At the r2SCAN meta-GGA level, Y2Hf4Al3N3 (C2/c, No. 15) shows an Y 4d electron count per atom (filled states) of 1.9, an occupied Y 4d band centre relative to EF of -2.57 eV, a Hf 5d electron count per atom (filled states) of 2.7, an occupied Hf 5d band centre relative to EF of -3.02 eV, an Al 3p electron count per atom (filled states) of 2.4 and an occupied Al 3p band centre relative to EF of -2.87 eV.
At the r2SCAN+rVV10 level, LaSbS (P4/nmm, No. 129) shows a N(EF) of 0.089 per eV per atom.
According to r2SCAN+rVV10, C6H24N4O8 (P-1, No. 2) has a ΔE_hull of 176 meV/atom, an E_coh of 3.98 eV/atom and a theoretical density of 1.47 g/cm^3.
At the r2SCAN meta-GGA level, LaMg3P3 (R-3, No. 148) shows a first-neighbor distance r(Mg–P) of 2.56 Å and a first-neighbor distance r(La–P) of 3.00 Å.